DFT results

At the r²SCAN level, AuRh2Mg3Y3 (space group P-62m, hexagonal) (remark: metallic, and in good metals electrons carry most of the heat) shows a Pugh's ductility index (B/G) of 2.86, a longitudinal speed of sound of 4.34 km s⁻¹, a speed of sound (transverse waves) of 2.12 km s⁻¹, an average speed of sound of 2.38 km s⁻¹, a Debye temp. of 256 K and a minimum lattice thermal conductivity of 0.62 W/mK.
According to r²SCAN, Pd2LaCa2 (space group P21/m, monoclinic) has a plasma frequency of 2.39 eV, an rms electron group velocity at EF of 3.28 ×10⁵ m/s, a figure of merit ρ0λ of 30.7 ×10⁻¹⁶ Ω m², a minimum unscreened plasma frequency of 1.99 eV, a highest plasma frequency ωp in any direction of 2.60 eV and a best-axis ρλ of 25.9 ×10⁻¹⁶ Ω m².
According to r²SCAN, AlIrLa4 (space group F-43m, cubic) has an Al-site Vzz of 0.41 ×10²¹ V/m², an aluminum electric field gradient (EFG) asymmetry parameter of 0.00, a magnitude of the Al quadrupole coupling constant of 1.44 MHz and a highest-frequency Al NQR line of 0.432 MHz.
According to r²SCAN+rVV10, MgCa5Se6 (space group C2/m, monoclinic) has a volume of 24.9 Å³ per atom.
According to r²SCAN, Ir5RuB4 (space group C2/m, monoclinic) has a 400–700 nm absorption cross section per volume of a sphere in water in the small-particle limit of 16 μm²/μm³ and a 700–1350 nm absorption cross section per volume of a sphere in water in the small-particle limit of 6.4 μm²/μm³.
According to r²SCAN+U+rVV10, vacancy-ordered double perovskite WCs2Cl6 has a W–Cl nearest-neighbor distance of 2.40 angstrom and a Cs–Cl nearest-neighbor distance of 3.61 angstrom.
At the r²SCAN level, Al4Ga3PdSr2 (space group P-4m2, tetragonal) shows a bulk resistivity times mean free path along the axis where the product is largest of 47.1 ×10⁻¹⁶ Ω m².
At the r²SCAN level, GaIn4IrY (space group P4/mmm, tetragonal) shows an Y-site Vzz of -0.74 ×10²¹ V/m², an yttrium electric field gradient (EFG) asymmetry parameter of 0.00, an In-site Vzz of 22.6 ×10²¹ V/m², an indium electric field gradient (EFG) asymmetry parameter of 0.53, a magnitude of the In quadrupole coupling constant of 423 MHz and a highest-frequency In NQR line of 68.8 MHz.